{"formula": "tetragonal Gd2 Ir1 O2 Os1 P2", "sg": "P-4m2, No. 115", "xc": "r²SCAN", "L*": 72, "a* value": -3, "color parameter b*": 5, "chroma (C*ab)": 6}
{"formula": "orthorhombic Cu1 S1 Y3", "sg": "Pnma, No. 62", "xc": "r²SCAN", "reflectivity for light of wavelength 450 nm [%]": 32, "reflectivity for light of wavelength 550 nm [%]": 44, "reflectivity for light of wavelength 633 nm [%]": 51, "reflectivity for light of wavelength 650 nm [%]": 52}